Simulation summary

With DFT-LDA, we obtain for Pb$_{3}$Zn$_{2}$S$_{3}$Se$_{2}$ [R3m] (remark: doubtful: it includes the strain energy of another functional's geometry) an E$_{form}$ of -0.47 eV/atom.

With r2SCAN+D3(BJ), we obtain for ordered SnS$_{1.5}$Se$_{0.5}$ [P3m1] a m$_{e}$* of 0.38 m_e.